## TlI-type silver chloride
rev-vdW-DF2 results
E_form: -0.51 eV per atom
measured: AgCl (NaCl type, Fm-3m): formation enthalpy = -30.36 kcal/mol (298 K)